First-principles data

| crystal | space group | theory | heat of formation [eV per atom] |
|---|---|---|---|
| TiV₃In₂B₂ | P3m1 | PBEsol | -0.30 |